DFT results

Task: estimate the r²SCAN+rVV10 result for the reaction [C4H9S]* + Si(NCO)4 → NCO* + [C4H9S]Si(NCO)3 at a full inhibitor layer of butanethiol (bound by BuSH → C4H9S* + ½ H2; 6.1 per nm²), less one molecule per cell, on Cu (111), bare (1.48 nm² cell).
Answer: Bader charge on the reacting Cu atom in the transition state 0.22 e, Bader charge on the reacting S atom in the transition state -0.74 e, Bader charge on the reacting Si atom in the transition state 3.12 e and Bader charge on the reacting N atom in the transition state -1.43 e